Within r²SCAN+rVV10, Bi$_{4}$Se$_{3}$(0001) on top of In(101) is found to have a work of interfacial separation of 0.61 J m⁻², a closest atomic contact across the interface of 3.13 Å and a Φ(Bi$_{4}$Se$_{3}$) − Φ(In) of 0.58 eV. Within r²SCAN+rVV10, Pb(001) on N-ended Ta2N(0001) (ε-Fe2N structure) is found to have a work of separation (WoS) of 0.74 J m⁻², a W$_{adh}$ (upper limit 2 × metal surface energy) of 0.74 J m⁻² and an interface spacing of 2.16 Å. Mo(110) on top of AgGaS$_{2}$(110) was studied in r²SCAN+rVV10 (remark: this method failed a lab check: work of separation), where its work of interfacial separation equals 2.74 J m⁻². Within r²SCAN+rVV10, I4/mmm Mn2Au(001) on F-43m SiGe(110) (remark: this method failed a lab check: work of separation) is found to have a work of interfacial separation of 2.80 J m⁻². Within r²SCAN+rVV10, Ir(100) on top of ZrGe$_{2}$(010) is found to have a work of interfacial separation of 5.56 J m⁻², a closest atomic contact across the interface of 2.51 Å and a Φ(Ir) − Φ(ZrGe$_{2}$) of 1.42 eV. Cmcm SrSn(111) on I4mm BaSrTi2O6(100) [perovskite (110)] was studied in r²SCAN+rVV10 (remark: this method failed a lab check: work of separation), where its work of interfacial separation equals 1.39 J m⁻². ErNiSb(100) on top of LaOF(001) was studied in r²SCAN+rVV10, where its work of interfacial separation equals 1.33 J m⁻², its closest atomic contact across the interface equals 2.18 Å and its potential step due to the interface dipole equals 0.40 eV. Within r²SCAN+rVV10, R3m MoS2(0001) on Pmc21 AlInN2(010) [wurtzite (10-10)] is found to have a work of interfacial separation of 0.69 J m⁻², a closest atomic contact across the interface of 2.77 Å and a potential step due to the interface dipole of -0.15 eV.